Computed values

compound & symmetry & theory & density [g/cm³] & energy above competing phases [meV/atom] & cohesive energy [eV/atom] \\
\hline
triclinic FLi$_4$O$_4$P & P$\bar{1}$, triclinic & r2SCAN & 2.40 & 9 & 4.89 \\